Computed values

crystal & symmetry & theory & ΔE_RPA relative to the competing phase mixture [meV per atom] \\
\hline
OF2 & Aea2, No. 41 & the RPA on the rivals' mixture (on r2SCAN's orbitals) & 58 \\
zinc-blende CuCl & F-43m, No. 216 & the RPA on the rivals' mixture (on r2SCAN's orbitals) & -35 \\
BeAl2TiO6 & Pnma, No. 62 & the RPA on the rivals' mixture (on r2SCAN's orbitals) & 0.0 \\
ZnSnSe3 & C222_1, No. 20 & the RPA on the rivals' mixture (on r2SCAN's orbitals) & 33 \\
CdTe2 & Pa-3, No. 205 & the RPA on the rivals' mixture (on r2SCAN's orbitals) & 42 \\
LiIr2SnSi2 & P6_3/mmc, No. 194 & the RPA on the rivals' mixture (on r2SCAN's orbitals) & 21 \\
Pt3SnO8 & P2/m & the RPA on the rivals' mixture (on r2SCAN's orbitals) & 35 \\
NaGaSb4 & F222 & the RPA on the rivals' mixture (on r2SCAN's orbitals) & 72 \\
Ga10ON8 & P3m1 & the RPA on the rivals' mixture (on r2SCAN's orbitals) & 146 \\
TiWP4 & Cm, No. 8 & the RPA on the rivals' mixture (on r2SCAN's orbitals) & -5 \\
BaAgP3 & P2_12_12_1, No. 19 & the RPA on the rivals' mixture (on r2SCAN's orbitals) & 103 \\
B8AsP & R3m, No. 160 & the RPA on the rivals' mixture (on r2SCAN's orbitals) & 31 \\